First-principles data

| formula | method | energy relative to the starting structure [eV] |
|---|---|---|
| Si: the Si(001) surface with 1 Al, 2 O and 1 H added, structure 831c7d | PBEsol | 0.61 |